Calculated properties

We ran CCSD(T)//ωB97X-D3(BJ) on the gas-phase ion-pair formation e⁻ + BHMe → BH⁻ + CH3⁺ + e⁻ (remark: not checked against measurements) and found that its minimum energy thermochemically required for the reaction at 0 K is 13.13 eV.
When the hydrogen–oxygen complex (H$_{\mathrm{i}}$–O$_{\mathrm{i}}$) in zinc-blende Si$_{0.5}$Ge$_{0.5}$ (an ordered alloy, charge -1, Cs symmetry, local vibrational mode: the 6th highest of 8, mostly of atoms other than the defect's H and O) is calculated with DFT (r2SCAN), the ²⁸Si→³⁰Si isotope shift of the harmonic frequency for one Si atom 1.60 Å from the defect's H is -10.7 cm⁻¹.
When the band of the antisymmetric deformation of CH3 bonded to C (mixed with the scissor of CH2 bonded to C and N; antisymmetric deformation of CH3 bonded to N; 7 modes per cell) at the reacting site before the step O-H* + O-Hf(NEtMe)3* → (O)2Hf(NEtMe)2* + HNEtMe (earlier: Hf(NEtMe)4 binds at O-H and loses NEtMe as HNEtMe) on amorphous SiO2 with 4.1 OH per nm² (1.5 nm² cell) is calculated with rev-vdW-DF2 (remark: such values missed their lab check in r2SCAN+rVV10; one small patch, and a learned potential made the glass), the harmonic band position averaged over modes with intensities as weights is 1436 cm⁻¹.
When C/1H-WS$_{2}$ (one C atom, free-standing monolayer, one top-side V_S) is calculated with transition-state theory on RPBE-D3(0) on r2SCAN+rVV10 geometries (remark: not checked against measurements; bonds of the sheet break open; only between two bound sites, not for getting free; rough, by a factor of ten or more; no tunnelling), the log10 of the rate of crossing the barrier through the sheet in s⁻¹ (from where it lands from above, 25 °C) is -71.2 and the log10 of the rate of crossing the barrier through the sheet in s⁻¹ (from where it lands from above, 400 °C) is -24.3.
When an O atom (bonded to C and Sb; one of 3 alike) of gaseous triethoxoantimony (Sb(OEt)3) (isolated molecule) is calculated with HSE06 ΔSCF on r2SCAN+rVV10 geometries (remark: its lab check passed, but lacked some of these elements), the binding energy E$_{b}$ of the oxygen 1s level with respect to the vacuum level on a scale anchored to one measured peak is 536.93 eV and the shift in O 1s core ionisation energy relative to oxygen attached to 2 H in H$_{2}$O gas is -2.97 eV.
We ran transition-state theory on optB88-vdW//r2SCAN+rVV10 on the reaction O-H* + Hf(NEtMe)4 → O-Hf(NEtMe)3* + HNEtMe (Hf(NEtMe)4 = tetrakis(ethylmethylamido)hafnium) at a full inhibitor layer of (dimethylamino)trimethylsilane (bound by SiMe3(NMe2) + H* → SiC3H9* + C2H7N; 2.5 per nm²) on a-HfO$_{2}$ with a surface OH coverage of 6.7 per nm² (cell footprint 1.19 nm², gas pressure set to 10 Pa) (remark: not checked against measurements; a surface atom is drawn up, over an unknown barrier; one patch of a glass that a learned potential made; other bonds change too; with estimated vibrations) and found that its E$_{a}$,des of the gaseous product at 250 °C (Arrhenius) is 1.07 eV and its lg(k$_{des}$/s⁻¹) for gaseous product desorption, T = 250 °C is 6.2.
When H_i defect in amorphous In-Zn oxide, cation ratio In:Zn = 5:1 is calculated with HSE06 (relaxed in HSE06) (remark: a learned potential made the glass; not checked against measurements), the σ of the lowest one-hop proton barrier to another O over sites, charge +1 is 0.28 eV.
When the nitrogen–vacancy complex (N$_{\mathrm{C}}$–V$_{\mathrm{C}}$) in 4H-SiC (lowest-energy structure taken separately for each charge) is calculated with DD-r2SCAN (remark: not checked against measurements), the lowest eigenvalue of the elastic dipole tensor in charge state -1, with the Fermi level at the VBM (positive for lattice expansion) is -26.8 eV, the middle principal elastic dipole moment at charge -1, Fermi level at VBM (sign convention: positive expands the crystal) is 2.4 eV and the P$_{1}$ in the -1 charge state for E$_{F}$ = E$_{v}$ (elastic dipole principal values ordered P$_{1}$ ≥ P$_{2}$ ≥ P$_{3}$, positive for dilatation of the crystal) is 17.8 eV.
When the initial uptake of MoCl5 with no inhibitor on clean Mo(110) vs. hydroxylated m-ZrO$_{2}$($\bar{1}$11) with 4.5 bridging OH/nm² (precursor supplied at 10 Pa) is calculated with transition-state theory on rev-vdW-DF2//r2SCAN+rVV10 (no better than guessing on published processes) (remark: this method missed its lab check on sticking probabilities; first steps on ideal surfaces, not a film's selectivity; this approach missed its lab check on selectivity; uptake on Mo(110) may be too high; uptake on ZrO2 may be too high), the log10 of the ratio of the uptake rate on Mo(110) to that on ZrO$_{2}$ at 250 °C is 0.0, the log10 of the ratio of the uptake rate on Mo(110) to that on ZrO$_{2}$ at 400 °C is 0.0 and the log10 of the ratio of the uptake rate on Mo(110) to that on ZrO$_{2}$ at 550 °C is 0.0.
We ran unimolecular rate theory on r2SCAN-D4//PBE0-D3(BJ) on gaseous N2O (10 Pa in 100 Pa of N2) (remark: the same calculation in ωB97M-V missed its lab check on main-group rates; the fastest channel needs a change of spin, so may be far slower) and found that its log₁₀ k$_{uni}$,tot (s⁻¹), upper bound for one-step decomposition at T = 100 °C is -20.6, its log₁₀ k$_{uni}$,tot (s⁻¹), upper bound for one-step decomposition at T = 200 °C is -14.3, its log₁₀ k$_{uni}$,tot (s⁻¹), upper bound for one-step decomposition at T = 300 °C is -10.2, its log₁₀ k$_{uni}$,tot (s⁻¹), upper bound for one-step decomposition at T = 400 °C is -7.3 and its temperature at which the upper bound on the total single-step unimolecular decomposition rate constant reaches 0.01 s⁻¹ is 725 °C.
We ran r2SCAN + T-matrix and Boltzmann transport on Mg on In's site in zinc-blende InAs in F-43m (charge -1, no free-carrier scattering, 1e20 defects/cm³) (remark: this method missed its lab check on dopants that give free carriers; the change in the bonds probably reaches beyond the atoms calculated; the host's gap nearly or wholly closes in this functional) and found that its average mass-only phonon-defect scattering rate at 0.5 THz is 0.037 ns⁻¹, its average mass-only phonon-defect scattering rate at 1 THz is 0.78 ns⁻¹, its average mass-only phonon-defect scattering rate at 1.5 THz is 7.8 ns⁻¹ and its average mass-only phonon-defect scattering rate at 2 THz is 40 ns⁻¹.
We ran HSE06 on r2SCAN geometries on a Zn atom (bonded to 5 O; 2.16 Å from the defect) at an O vacancy (charge +2; the missing O was bonded to 2 In and 1 Zn; nearest metals In at 2.1 Å, Zn at 2.2 Å, In at 2.6 Å, In at 3.3 Å and In at 3.4 Å) in amorphous phase of In-Ga-Zn-O with 10:1:1 cation stoichiometry (remark: such values missed their lab check; a learned potential made the glass) and found that its electric quadrupole interaction constant C_Q(⁶⁷Zn) is 20.2 MHz.
When silicon-site titanium (Ti$_{\mathrm{Si}}$) in sinoite (Si$_{2}$N$_{2}$O) (q = 0) is calculated with DFT (r2SCAN) (remark: such values missed their lab check; the frozen core may make Si's shifts 10 to 20% too large), the initial-state Si 2p core-level binding energy shift relative to the pristine crystal, averaged over 2 atoms at 3.0 Å from the defect center (lower value of 2 inequivalent site types at that distance) is -0.08 eV, the mean Si 2p BE shift vs. defect-free bulk in the initial-state approximation (2 atoms 3.0 Å from the defect centre, higher-valued of 2 groups at this distance) is -0.03 eV, the initial-state shift in Si 2p core-electron binding energy (ΔCEBE) from its perfect-crystal value, for a single atom 3.1 Å from the defect center is -0.05 eV, the initial-state Si 2p BE shift vs. pristine bulk (one atom at 3.2 Å from the defect center, lower-valued of 2 distinct environments there) is -0.22 eV and the initial-state Si 2p core-level shift (CLS, binding-energy scale) from pristine bulk for one atom in the shell 3.2 Å from the defect center, higher in value of the shell's 2 site classes is -0.03 eV.
We ran hybrid DFT (HSE06) on B on Al's site in wurtzite AlN in P63mc and found that its stable dopant charge state q (the only one) is 0.00 e.
When a pair of neutral Ti and La atoms in vacuum (lowest-lying electronic state obtained) is calculated with scalar-relativistic r2SCAN, the gap from the lowest to the next electron configuration found with the atoms 0.45 Å apart is 0.20 eV, the gap from the lowest to the next electron configuration found with the atoms 1 Å apart is 0.29 eV, the gap from the lowest to the next electron configuration found with the atoms 1.1 Å apart is 0.38 eV, the gap from the lowest to the next electron configuration found with the atoms 1.2 Å apart is 0.02 eV, the gap from the lowest to the next electron configuration found with the atoms 1.3 Å apart is 0.06 eV and the gap from the lowest to the next electron configuration found with the atoms 1.4 Å apart is 0.28 eV.
When the gas-phase dissociative electron attachment e⁻ + MoO2(NEt2) → MoO2⁻ + NEt2 is calculated with B2GP-PLYP-D3(BJ)//ωB97X-D3(BJ) (remark: not checked against measurements), the minimum energy thermochemically required for the reaction at 0 K is 2.17 eV.